Computed values

compound, space group, method, result
Y2O2(O2), "C2/m, no. 12", HSE06, "calculated smallest direct band-gap energy Eg,dir 5.91 eV"
RbBa3TaO6, "R-3c, no. 167", r2SCAN0, "calculated smallest direct band-gap energy Eg,dir 6.13 eV; theoretical density 6.61 g/cm³; decomposition energy (negative if stable) -4 meV atom⁻¹"